{"compound": "Mg8NiSn2", "space_group": "Immm", "method": "DFT (r2SCAN)", "electronic density of states N(EF) with SO coupling [per eV per atom]": 0.31}
{"compound": "Ta5Sb4", "space_group": "I4/m", "method": "DFT (r2SCAN)", "electronic density of states N(EF) with SO coupling [per eV per atom]": 0.38}
{"compound": "Fr4Ag3Cl10 (francium silver chloride)", "space_group": "I4/mmm", "method": "r²SCAN+rVV10", "electronic density of states N(EF) with SO coupling [per eV per atom]": 0.28}
{"compound": "Pd8SnAs2", "space_group": "C2/m", "method": "DFT (r2SCAN)", "electronic density of states N(EF) with SO coupling [per eV per atom]": 0.38}
{"compound": "Zr2Au6In", "space_group": "C2/m", "method": "DFT (r2SCAN)", "electronic density of states N(EF) with SO coupling [per eV per atom]": 0.29}
{"compound": "Hf6InN (hafnium indium nitride)", "space_group": "R-3", "method": "DFT (r2SCAN)", "electronic density of states N(EF) with SO coupling [per eV per atom]": 0.75}
{"compound": "Sr-Ni-Sn compound Sr2NiSn6", "space_group": "P-3m1", "method": "DFT (r2SCAN)", "electronic density of states N(EF) with SO coupling [per eV per atom]": 0.42}
{"compound": "Sr2MnCrCmO7", "space_group": "I4mm", "method": "r²SCAN+U", "electronic density of states N(EF) with SO coupling [per eV per atom]": 0.17}
{"compound": "Hf-Ga-Al compound HfGa2Al8", "space_group": "Immm", "method": "DFT (r2SCAN)", "electronic density of states N(EF) with SO coupling [per eV per atom]": 0.37}
{"compound": "ThRhH6 (thorium rhodium hydride)", "space_group": "R-3m", "method": "DFT (r2SCAN)", "electronic density of states N(EF) with SO coupling [per eV per atom]": 0.24}
{"compound": "Zr-Fe-Pt compound ZrFePt2", "space_group": "I4/mmm", "method": "DFT (r2SCAN)", "electronic density of states N(EF) with SO coupling [per eV per atom]": 0.47, "cohesive energy with SOC [eV atom⁻¹]": 5.90}
{"compound": "PdPtSb4 (palladium platinum antimonide)", "space_group": "P21/c", "method": "DFT (r2SCAN)", "electronic density of states N(EF) with SO coupling [per eV per atom]": 0.18}
{"compound": "CeTcIrSi2 (cerium technetium iridium silicide)", "space_group": "I-4m2", "method": "DFT (r2SCAN)", "electronic density of states N(EF) with SO coupling [per eV per atom]": 0.77}
{"compound": "Ti-Ni-Pt compound Ti6NiPt5", "space_group": "C2/m", "method": "DFT (r2SCAN)", "electronic density of states N(EF) with SO coupling [per eV per atom]": 0.63, "cohesive energy with SOC [eV atom⁻¹]": 5.72}
{"compound": "Y-Pt-In compound YPt2In", "space_group": "Amm2", "method": "DFT (r2SCAN)", "electronic density of states N(EF) with SO coupling [per eV per atom]": 0.33}
{"compound": "As3 La4 Te1", "space_group": "Pmmm", "method": "r²SCAN+rVV10", "electronic density of states N(EF) with SO coupling [per eV per atom]": 0.28}
{"compound": "SrCa2LaAu4", "space_group": "R-3m", "method": "DFT (r2SCAN)", "electronic density of states N(EF) with SO coupling [per eV per atom]": 0.67}
{"compound": "Ta-Co compound Ta4Co5", "space_group": "I4/mmm", "method": "DFT (r2SCAN)", "electronic density of states N(EF) with SO coupling [per eV per atom]": 0.46, "cohesive energy with SOC [eV atom⁻¹]": 5.97}
{"compound": "CaY2Sb2 (calcium yttrium antimonide)", "space_group": "P4/mbm", "method": "r²SCAN+rVV10", "electronic density of states N(EF) with SO coupling [per eV per atom]": 0.25}
{"compound": "La-Rh-Ir compound La3RhIr", "space_group": "C2/m", "method": "DFT (r2SCAN)", "electronic density of states N(EF) with SO coupling [per eV per atom]": 0.62, "cohesive energy with SOC [eV atom⁻¹]": 5.33}
{"compound": "Na4Ra3Sb4 (sodium radium antimonide)", "space_group": "Immm", "method": "r²SCAN+rVV10", "electronic density of states N(EF) with SO coupling [per eV per atom]": 0.018}
{"compound": "Mg-Rh-Au compound Mg6Rh2Au", "space_group": "P-3m1", "method": "DFT (r2SCAN)", "electronic density of states N(EF) with SO coupling [per eV per atom]": 0.45}
{"compound": "LaMg2Bi2", "space_group": "Cmcm", "method": "r²SCAN+rVV10", "electronic density of states N(EF) with SO coupling [per eV per atom]": 0.29}
{"compound": "Sc4GaCBi", "space_group": "Cmcm", "method": "DFT (r2SCAN)", "electronic density of states N(EF) with SO coupling [per eV per atom]": 0.11}